Simulation summary

r2SCAN gives Co3Ge2 in Pnma a density of 8.51 g/cm³, an energy above competing phases of 53 meV/atom, a cohesive energy of 4.42 eV/atom and a states at Fermi level of 0.29 per eV per atom. r2SCAN predicts that tetragonal Al₂WCl₂ in No. 139 has a density of 5.16 g/cm³, an energy above competing phases of 524 meV/atom, a cohesive energy of 4.05 eV/atom and a states at Fermi level of 0.74 per eV per atom. r2SCAN predicts that LiSb3O8 in P21/c has a density of 6.22 g/cm³, an energy above competing phases of 22 meV/atom and a cohesive energy of 4.30 eV/atom. r2SCAN+D4 gives trigonal Sb₄As₂Te₃ in No. 164 a density of 6.36 g/cm³, an energy above competing phases of 36 meV/atom and a states at Fermi level of 0.06 per eV per atom. r2SCAN predicts that alpha-aluminium sulphide has a density of 2.28 g/cm³, an energy above competing phases of -67 meV/atom and a cohesive energy of 4.45 eV/atom. As measured, it has a density of 2.32 g/cm³ (single crystal) and a cohesive energy of 4.59 eV per atom (heats of formation). r2SCAN+rVV10 gives tetragonal LiZnPSe₄ in No. 82 a density of 4.09 g/cm³, an energy above competing phases of 23 meV/atom and a cohesive energy of 3.12 eV/atom. r2SCAN gives Y2Ir3Cu in P4332 a density of 13.02 g/cm³, an energy above competing phases of -33 meV/atom, a cohesive energy of 6.35 eV/atom and a states at Fermi level of 0.59 per eV per atom. r2SCAN+rVV10 predicts that rhombohedral HoAuS₂ in No. 166 has a density of 6.86 g/cm³ and an energy above competing phases of 67 meV/atom.